Computed values

GaN, diffusion of the Si_{Ga}-V_{Ga} complex, charge state -2
functional: r2SCAN
migration barrier (within the (0 0 1) plane): 3.48 eV
top of the highest hop in which the guest moves: 3.48 eV
upper bound on the migration barrier (in all three dimensions): 3.96 eV

Al2O3 (R-3c), Ge migration by the interstitial mechanism, corundum, charge 0
functional: r2SCAN
migration barrier (within the (0 0 1) plane): 1.99 eV
upper bound on the migration barrier (in all three dimensions): 2.23 eV

hexagonal BN (P63/mmc), sulfur interstitial migration, charge state -2
functional: HSE06
migration barrier (within the (0 0 1) plane): 1.07 eV

S3Ti2 (Cc), sulfur diffusion via vacancies, path: the easiest
functional: r2SCAN on a learned potential's paths
migration barrier: 1.83 eV

bixbyite O3Sc2, carbon interstitial migration, charge state +4
functional: HSE06
remark: this method missed its lab check
migration barrier (in all three dimensions): 1.94 eV

hexagonal La2O3 (P-3m1), chlorine interstitial migration, charge state -1
functional: HSE06
remark: In r2SCAN a form with the displaced host atom further from the guest, or the host further rearranged, lies up to 0.4 eV below the lowest compact form
migration barrier (within the (0 0 1) plane): 0.85 eV

TiRu7O16 (Immm), O migration by the vacancy mechanism, path: the easiest
functional: r2SCAN on a learned potential's paths
migration barrier: 1.47 eV

ordered zinc-blende In0.5Ga0.5As, oxygen interstitial migration, charge state 0
functional: r2SCAN
migration barrier (within the (0 0 1) plane): 1.51 eV

MgO, He migration by the interstitial mechanism, rock-salt, charge 0
functional: RPA+ on HSE06's orbitals
remark: this method missed its lab check
migration barrier (in all three dimensions): 0.75 eV

TiO2, O migration by the vacancy mechanism, anatase, charge +2
functional: r2SCAN
remark: not checked against measurements
migration barrier (one hop, over the shortest distance, 2.46 Å): 0.02 eV

GeO2, Cu migration by the interstitial mechanism, rutile, charge +2, unpaired electrons: 1
functional: RPA+ on HSE06's orbitals
remark: this method missed its lab check
migration barrier (along [0 0 1]): 0.37 eV

SiC, Hf migration by the interstitial mechanism, 4H, charge +4
functional: RPA+ on r2SCAN's orbitals
remark: this method missed its lab check
migration barrier (within the (0 0 1) plane): 2.14 eV

bulk 2H-Se2W, fluorine interstitial migration, charge state -1
functional: HSE06
remark: r2SCAN's barrier changed by -0.10 eV from the smaller supercell to the larger, so it may not be converged in the cell's size; this method missed its lab check
migration barrier (within the (0 0 1) plane): 1.33 eV

Ba4HfO12Ti3 (I4mm), barium diffusion via vacancies, ion charge: 2, path: the easiest
functional: HSE06 on a learned potential's paths
migration barrier: 4.40 eV

GaP, potassium interstitial migration, charge state +1
functional: r2SCAN
migration barrier (in all three dimensions): 1.22 eV

AsGa, lanthanum interstitial migration, charge state +3
functional: RPA+ on HSE06's orbitals
migration barrier (in all three dimensions): 1.29 eV

BaLa2PtO5 (P4/mbm), Ba migration by the vacancy mechanism, charge: 2, path: the easiest
functional: r2SCAN on a learned potential's paths
migration barrier: 4.31 eV

fluorite-type NiSi2 (Fm-3m), oxygen interstitial migration
functional: r2SCAN
migration barrier (in all three dimensions): 0.96 eV

SeZn, silicon interstitial migration, charge state 0
functional: RPA+ on HSE06's orbitals
remark: this method missed its lab check
migration barrier (in all three dimensions): 0.66 eV

monoclinic HfO2, iron interstitial migration, charge state 0, unpaired electrons: 2
functional: r2SCAN
remark: this method missed its lab check
migration barrier (within the (1 0 0) plane): 2.36 eV

InP, chromium interstitial migration, charge state +1, unpaired electrons: 5
functional: RPA+ on HSE06's orbitals
migration barrier (in all three dimensions): 0.71 eV

bixbyite O3Y2, diffusion of the Cl_{O}-V_{O} complex, charge state +3
functional: r2SCAN
remark: this method missed its lab check
migration barrier (in all three dimensions): 1.80 eV

ZnS, Mn migration by the interstitial mechanism, zinc-blende, charge +2, unpaired electrons: 5
functional: RPA+ on r2SCAN's orbitals
remark: this method missed its lab check
migration barrier (in all three dimensions): 0.86 eV

monoclinic AlNbO4, oxygen diffusion via vacancies, ion charge: -2, path: the easiest
functional: r2SCAN on a learned potential's paths
migration barrier: 0.84 eV

Ge, H migration by the interstitial mechanism, diamond-cubic, charge -1
functional: r2SCAN
migration barrier (in all three dimensions): 0.60 eV

bulk 2H-S2W, boron interstitial migration, charge state -1
functional: HSE06
remark: this method missed its lab check
migration barrier (within the (0 0 1) plane): 1.80 eV

ordered ferroelectric Hf0.5Zr0.5O2 (Pc), indium interstitial migration, charge state +3
functional: HSE06
remark: r2SCAN's barrier changed by +0.40 eV from the smaller supercell to the larger, so it may not be converged in the cell's size
migration barrier (along [1 0 0]): 2.29 eV

LiTaO3 (R3c), As migration by the interstitial mechanism, rhombohedral, charge +5
functional: HSE06
remark: The lowest form's or the saddle's largest moves, in the smaller cell and then in HSE06, add up to over 0.8 Å, so HSE06's value is less sure
migration barrier (in all three dimensions): 3.04 eV

tetragonal O3SrTi (I4/mcm), boron interstitial migration, charge state +3
functional: HSE06
migration barrier (in all three dimensions): 1.88 eV

β-Ga2O3 (C2/m), lithium interstitial migration, charge state +1
functional: r2SCAN
migration barrier (along [0 1 0]): 0.35 eV
upper bound on the migration barrier (within the (2 0 -1) plane): 1.19 eV
upper bound on the migration barrier (in all three dimensions): 1.70 eV

zinc-blende AsB (F-43m), molybdenum interstitial migration, charge state 0
functional: HSE06
remark: In r2SCAN the search met a form with two or more host atoms on other elements' sites, 2.7 eV under the path's top
migration barrier (in all three dimensions): 3.68 eV

ordered In0.25Al0.75N (Cm), aluminum interstitial migration, ion charge: 3, path: the easiest
functional: r2SCAN on a learned potential's paths
migration barrier: 1.25 eV